First-principles data

Within r2SCAN+rVV10 on rescaled r2SCAN geometries, O hopping between interstitial positions in molybdenum monophosphide (P-6m2) (remark: not checked against measurements) is found to have a migration barrier for diffusion within the (001) plane (without zero-point energy) of 2.38 eV and a migration barrier for diffusion within the (001) plane (with zero-point energy from r2SCAN) of 2.37 eV.